rev-vdW-DF2 predicts that Al(iPr-amd)Cl2 adsorbed on Al/Cu-terminated θ-CuAl2(101) (iPr-amd: N,N'-diisopropylacetamidinate) has an adsorption zero-point energy difference, adsorbed minus free state of 0.01 eV, a net adsorbate charge (Bader partitioning of the electron density) of -0.47 e, an adsorption-induced work function shift Δφ for a surface area of 1.88 nm² per adsorbate of -0.52 eV and a highest harmonic wavenumber of the adsorbate of 3068 cm-1.
rev-vdW-DF2 predicts that AlCl2F adsorbed on Al-terminated NiAl(100) has an adsorption zero-point energy difference, adsorbed minus free state of 0.01 eV, a net adsorbate charge (Bader partitioning of the electron density) of -1.41 e, an adsorption-induced work function shift Δφ for a surface area of 1.0 nm² per adsorbate of 0.66 eV and a highest harmonic wavenumber of the adsorbate of 538 cm-1.
rev-vdW-DF2 gives Ru(EtCp)2 adsorbed on Al/Ru-terminated RuAl(110) an adsorption zero-point energy difference, adsorbed minus free state of -0.09 eV, a net adsorbate charge (Bader partitioning of the electron density) of -0.05 e, an adsorption-induced work function shift Δφ for a surface area of 1.77 nm² per adsorbate of -0.81 eV and a highest harmonic wavenumber of the adsorbate of 3149 cm-1.